First-principles data

Within r²SCAN with spin–orbit coupling, Cu$_{2}$CdSnS$_{4}$ (copper cadmium tin sulphide) (space group Pmn2$_{1}$) is found to have a VB spin splitting of 0.00 meV, a conduction band spin-splitting energy of 0.00 meV and a linear spin-splitting coefficient of the conduction band of 0.10 eV Å.

Within r²SCAN with spin–orbit coupling, RbTl$_{3}$I$_{4}$ (space group Cmmm) is found to have a VB spin splitting of 0.00 meV, a valence-band linear Rashba/Dresselhaus spin-splitting coefficient of 0.00 eV Å, a conduction band spin-splitting energy of 0.00 meV and a linear spin-splitting coefficient of the conduction band of 0.00 eV Å.

orthorhombic AlS₅SbSr₂ (space group Cmc2₁) was studied in r²SCAN with spin–orbit coupling, where its VB spin splitting equals 2 meV and its conduction band spin-splitting energy equals 12 meV.

InHfF5 (space group P21/c) was studied in r²SCAN with spin–orbit coupling, where its VB spin splitting equals 0.00 meV, its valence-band linear Rashba/Dresselhaus spin-splitting coefficient equals 0.00 eV Å, its conduction band spin-splitting energy equals 0.00 meV and its linear spin-splitting coefficient of the conduction band equals 0.00 eV Å.

C$_{14}$H$_{17}$NO$_{3}$ (space group P$\bar{1}$) was studied in r²SCAN with spin–orbit coupling, where its VB spin splitting equals 0.00 meV, its valence-band linear Rashba/Dresselhaus spin-splitting coefficient equals 0.00 eV Å, its conduction band spin-splitting energy equals 0.00 meV and its linear spin-splitting coefficient of the conduction band equals 0.00 eV Å.

La$_{2}$AgAlTe$_{5}$ (space group Cmc2$_{1}$) was studied in r²SCAN with spin–orbit coupling, where its VB spin splitting equals 6 meV, its valence-band linear Rashba/Dresselhaus spin-splitting coefficient equals 0.31 eV Å and its conduction band spin-splitting energy equals 4 meV.

Within r²SCAN with spin–orbit coupling, Na$_{2}$TlAg$_{3}$Cl$_{6}$ (space group C2/m) is found to have a VB spin splitting of 0.00 meV, a valence-band linear Rashba/Dresselhaus spin-splitting coefficient of 0.00 eV Å, a conduction band spin-splitting energy of 0.00 meV and a linear spin-splitting coefficient of the conduction band of 0.00 eV Å.

Within r²SCAN with spin–orbit coupling, In$_{2}$AlSbSe$_{6}$ (space group C2/c) is found to have a VB spin splitting of 0.00 meV, a valence-band linear Rashba/Dresselhaus spin-splitting coefficient of 0.00 eV Å, a conduction band spin-splitting energy of 0.00 meV and a linear spin-splitting coefficient of the conduction band of 0.00 eV Å.

Within r²SCAN with spin–orbit coupling, monoclinic CeCu₂K₂Se₄ (space group C2/m) is found to have a VB spin splitting of 0.00 meV, a valence-band linear Rashba/Dresselhaus spin-splitting coefficient of 0.00 eV Å, a conduction band spin-splitting energy of 0.00 meV and a linear spin-splitting coefficient of the conduction band of 0.00 eV Å.

Within r²SCAN with spin–orbit coupling, CsNaYCl$_{5}$ (space group C2/c) is found to have a VB spin splitting of 0.00 meV, a valence-band linear Rashba/Dresselhaus spin-splitting coefficient of 0.00 eV Å, a conduction band spin-splitting energy of 0.00 meV and a linear spin-splitting coefficient of the conduction band of 0.00 eV Å.

C$_{4}$H$_{10}$O$_{3}$S (space group P2$_{1}$/c) was studied in r²SCAN with spin–orbit coupling, where its VB spin splitting equals 0.00 meV, its valence-band linear Rashba/Dresselhaus spin-splitting coefficient equals 0.00 eV Å, its conduction band spin-splitting energy equals 0.00 meV and its linear spin-splitting coefficient of the conduction band equals 0.00 eV Å.

C30H22Fe2N4O4 (space group P-1) was studied in r²SCAN with spin–orbit coupling, where its VB spin splitting equals 0.00 meV, its valence-band linear Rashba/Dresselhaus spin-splitting coefficient equals 0.00 eV Å, its conduction band spin-splitting energy equals 0.00 meV and its linear spin-splitting coefficient of the conduction band equals 0.00 eV Å.

Sc$_{2}$(SO$_{4}$)$_{3}$ (scandium sulphate) (space group R$\bar{3}$c) was studied in r²SCAN with spin–orbit coupling, where its VB spin splitting equals 0.00 meV, its valence-band linear Rashba/Dresselhaus spin-splitting coefficient equals 0.00 eV Å, its conduction band spin-splitting energy equals 0.00 meV and its linear spin-splitting coefficient of the conduction band equals 0.00 eV Å.

Within r²SCAN with spin–orbit coupling, C$_{20}$H$_{22}$O$_{6}$ (space group C2) is found to have a VB spin splitting of 4 meV and a conduction band spin-splitting energy of 0.00 meV.

Within r²SCAN with spin–orbit coupling, RbLaSiSe$_{4}$ (space group P2$_{1}$/m) is found to have a VB spin splitting of 0.00 meV, a valence-band linear Rashba/Dresselhaus spin-splitting coefficient of 0.00 eV Å, a conduction band spin-splitting energy of 0.00 meV and a linear spin-splitting coefficient of the conduction band of 0.00 eV Å.

Within r²SCAN with spin–orbit coupling, C13H12N4O4 (space group P21) is found to have a VB spin splitting of 0.00 meV and a conduction band spin-splitting energy of 0.00 meV.

Within r²SCAN with spin–orbit coupling, KNaAl$_{2}$Br$_{8}$ (space group R$\bar{3}$) is found to have a VB spin splitting of 0.00 meV, a valence-band linear Rashba/Dresselhaus spin-splitting coefficient of 0.00 eV Å, a conduction band spin-splitting energy of 0.00 meV and a linear spin-splitting coefficient of the conduction band of 0.00 eV Å.

C6H8Be2F6N4 (space group C2/c) was studied in r²SCAN with spin–orbit coupling, where its VB spin splitting equals 0.00 meV, its valence-band linear Rashba/Dresselhaus spin-splitting coefficient equals 0.00 eV Å, its conduction band spin-splitting energy equals 0.00 meV and its linear spin-splitting coefficient of the conduction band equals 0.00 eV Å.

C7H6CdN4S2 (space group P21/c) was studied in r²SCAN with spin–orbit coupling, where its VB spin splitting equals 0.00 meV, its valence-band linear Rashba/Dresselhaus spin-splitting coefficient equals 0.00 eV Å, its conduction band spin-splitting energy equals 0.00 meV and its linear spin-splitting coefficient of the conduction band equals 0.00 eV Å.

Within r²SCAN with spin–orbit coupling, LiTaIrGa (space group F-43m) is found to have a VB spin splitting of 150 meV, a conduction band spin-splitting energy of 0.00 meV and a linear spin-splitting coefficient of the conduction band of 0.21 eV Å.

Within r²SCAN with spin–orbit coupling, YNpO4(OH)2 (space group P-1) is found to have a VB spin splitting of 0.00 meV, a valence-band linear Rashba/Dresselhaus spin-splitting coefficient of 0.00 eV Å, a conduction band spin-splitting energy of 0.00 meV and a linear spin-splitting coefficient of the conduction band of 0.00 eV Å.

Within r²SCAN with spin–orbit coupling, Tl2CdCl4 (space group Pbam) is found to have a VB spin splitting of 0.00 meV, a valence-band linear Rashba/Dresselhaus spin-splitting coefficient of 0.00 eV Å, a conduction band spin-splitting energy of 0.00 meV and a linear spin-splitting coefficient of the conduction band of 0.00 eV Å.

Within r²SCAN with spin–orbit coupling, HfTe5 (space group Cm) is found to have a VB spin splitting of 190 meV, a valence-band linear Rashba/Dresselhaus spin-splitting coefficient of 3.2 eV Å, a conduction band spin-splitting energy of 96 meV and a linear spin-splitting coefficient of the conduction band of 2.1 eV Å.

LiCoPtS4 (space group Imma) was studied in r²SCAN with spin–orbit coupling, where its VB spin splitting equals 0.00 meV, its valence-band linear Rashba/Dresselhaus spin-splitting coefficient equals 0.00 eV Å, its conduction band spin-splitting energy equals 0.00 meV and its linear spin-splitting coefficient of the conduction band equals 0.00 eV Å.

Within r²SCAN with spin–orbit coupling, K$_{2}$BaHg$_{2}$Se$_{4}$ (space group C2/m) is found to have a VB spin splitting of 0.00 meV, a valence-band linear Rashba/Dresselhaus spin-splitting coefficient of 0.00 eV Å, a conduction band spin-splitting energy of 0.00 meV and a linear spin-splitting coefficient of the conduction band of 0.00 eV Å.

NaH2AsO4·H2O (space group P21/m) was studied in r²SCAN with spin–orbit coupling, where its VB spin splitting equals 0.00 meV, its valence-band linear Rashba/Dresselhaus spin-splitting coefficient equals 0.00 eV Å, its conduction band spin-splitting energy equals 0.00 meV and its linear spin-splitting coefficient of the conduction band equals 0.00 eV Å.

NaCdAlF$_{6}$ (space group Pnma) was studied in r²SCAN with spin–orbit coupling, where its VB spin splitting equals 0.00 meV, its valence-band linear Rashba/Dresselhaus spin-splitting coefficient equals 0.00 eV Å, its conduction band spin-splitting energy equals 0.00 meV and its linear spin-splitting coefficient of the conduction band equals 0.00 eV Å.

Within r²SCAN with spin–orbit coupling, La$_{11}$Mn$_{3}$C$_{18}$ (space group R$\bar{3}$) is found to have a VB spin splitting of 0.00 meV, a valence-band linear Rashba/Dresselhaus spin-splitting coefficient of 0.00 eV Å, a conduction band spin-splitting energy of 0.00 meV and a linear spin-splitting coefficient of the conduction band of 0.00 eV Å.

Within r²SCAN with spin–orbit coupling, CsLuGeSe3 (space group P21/m) is found to have a VB spin splitting of 0.00 meV, a valence-band linear Rashba/Dresselhaus spin-splitting coefficient of 0.00 eV Å, a conduction band spin-splitting energy of 0.00 meV and a linear spin-splitting coefficient of the conduction band of 0.00 eV Å.

Na9O2Br3 (space group P-3m1) was studied in r²SCAN with spin–orbit coupling, where its VB spin splitting equals 0.00 meV, its valence-band linear Rashba/Dresselhaus spin-splitting coefficient equals 0.00 eV Å, its conduction band spin-splitting energy equals 0.00 meV and its linear spin-splitting coefficient of the conduction band equals 0.00 eV Å.

Within r²SCAN with spin–orbit coupling, Y(ClO$_{4}$)$_{3}$ (space group P6$_{3}$/m) is found to have a VB spin splitting of 0.00 meV, a valence-band linear Rashba/Dresselhaus spin-splitting coefficient of 0.00 eV Å, a conduction band spin-splitting energy of 0.00 meV and a linear spin-splitting coefficient of the conduction band of 0.00 eV Å.

C$_{6}$H$_{5}$N$_{2}$NaO$_{6}$ (space group C2) was studied in r²SCAN with spin–orbit coupling, where its VB spin splitting equals 0.00 meV and its conduction band spin-splitting energy equals 0.00 meV.